Computed values

We ran r2SCAN+U on Fe2OF3 in C2/m, no. 12 and found that its computed E_g^dir is 1.15 eV.